Compound  Symmetry  Functional  Result
Mn3SiC  Cmcm  r2SCAN  electrons per atom (filled shells, Mn 3d) 5.8; band centre from the Fermi level (filled shells, Mn 3d) -2.66 eV; electrons per atom (filled shells, Si 3p) 3.1; band centre from the Fermi level (filled shells, Si 3p) -4.35 eV; electrons per atom (filled shells, C 2p) 3.4; band centre from the Fermi level (filled shells, C 2p) -5.14 eV
BaNi2SnSb  P4/nmm  r2SCAN  electrons per atom (filled shells, Ba 5p) 6.0; band centre from the Fermi level (filled shells, Ba 5p) -13.18 eV; electrons per atom (filled shells, Ni 3d) 9.0; band centre from the Fermi level (filled shells, Ni 3d) -1.53 eV; electrons per atom (filled shells, Sn 5s) 1.5; band centre from the Fermi level (filled shells, Sn 5s) -7.37 eV
Zr2Ru6B  Fm-3m  r2SCAN  electrons per atom (filled shells, Zr 4d) 2.9; band centre from the Fermi level (filled shells, Zr 4d) -2.35 eV; electrons per atom (filled shells, Ru 4d) 7.2; band centre from the Fermi level (filled shells, Ru 4d) -2.35 eV; electrons per atom (filled shells, B 2p) 2.4; band centre from the Fermi level (filled shells, B 2p) -4.25 eV
CH6N5NaO3  C2/c  r²SCAN+rVV10  electrons per atom (filled shells, C 2p) 1.7; band centre from the valence band top (filled shells, C 2p) -5.71 eV; electrons per atom (filled shells, O 2p) 4.9; band centre from the valence band top (filled shells, O 2p) -3.94 eV; electrons per atom (filled shells, N 2p) 3.1; band centre from the valence band top (filled shells, N 2p) -4.86 eV
NbVNiPt  Pmmm  r2SCAN  electrons per atom (filled shells, Nb 4d) 4.4; band centre from the Fermi level (filled shells, Nb 4d) -2.67 eV; electrons per atom (filled shells, V 3d) 3.9; band centre from the Fermi level (filled shells, V 3d) -1.74 eV; electrons per atom (filled shells, Ni 3d) 8.8; band centre from the Fermi level (filled shells, Ni 3d) -2.13 eV
TaPt  P4/mmm  r2SCAN  electrons per atom (filled shells, Ta 5d) 4.0; band centre from the Fermi level (filled shells, Ta 5d) -2.80 eV; electrons per atom (filled shells, Pt 5d) 8.8; band centre from the Fermi level (filled shells, Pt 5d) -4.46 eV
Ce3NiPt2InSn2  Amm2  r2SCAN  electrons per atom (filled shells, Ce 5d) 2.2; band centre from the Fermi level (filled shells, Ce 5d) -2.70 eV; electrons per atom (filled shells, Ce 4f) 1.2; band centre from the Fermi level (filled shells, Ce 4f) -0.29 eV; electrons per atom (filled shells, Ni 3d) 8.9; band centre from the Fermi level (filled shells, Ni 3d) -1.87 eV
Nb2VB6  P6/mmm  r2SCAN  electrons per atom (filled shells, Nb 4d) 4.1; band centre from the Fermi level (filled shells, Nb 4d) -4.63 eV; electrons per atom (filled shells, V 3d) 3.9; band centre from the Fermi level (filled shells, V 3d) -2.73 eV; electrons per atom (filled shells, B 2p) 2.5; band centre from the Fermi level (filled shells, B 2p) -6.08 eV
CsYPuI6  P312  r²SCAN+U  electrons per atom (filled shells, I 5p) 5.4; band centre from the valence band top (filled shells, I 5p) -3.99 eV
La4SnS3  I4/mmm  r²SCAN+rVV10  electrons per atom (filled shells, La 5d) 2.0; electrons per atom (filled shells, La 4f) 0.2; band centre from the Fermi level (filled shells, La 4f) -2.26 eV; electrons per atom (filled shells, Sn 5s) 1.3; band centre from the Fermi level (filled shells, Sn 5s) -7.17 eV; electrons per atom (filled shells, Sn 5p) 2.8
BiMn7O12  Cm  r²SCAN+U  electrons per atom (filled shells, Bi 6s) 1.8; band centre from the Fermi level (filled shells, Bi 6s) -10.11 eV; electrons per atom (filled shells, Bi 6p) 1.3; band centre from the Fermi level (filled shells, Bi 6p) -5.24 eV; electrons per atom (filled shells, Mn 3d) 4.9; band centre from the Fermi level (filled shells, Mn 3d) -4.61 eV
Pb2In3SbS8  R3m  r²SCAN+rVV10  electrons per atom (filled shells, Pb 6s) 1.9; band centre from the valence band top (filled shells, Pb 6s) -6.90 eV; electrons per atom (filled shells, Pb 6p) 1.5; electrons per atom (filled shells, In 5s) 0.9; band centre from the valence band top (filled shells, In 5s) -6.30 eV; electrons per atom (filled shells, In 5p) 1.6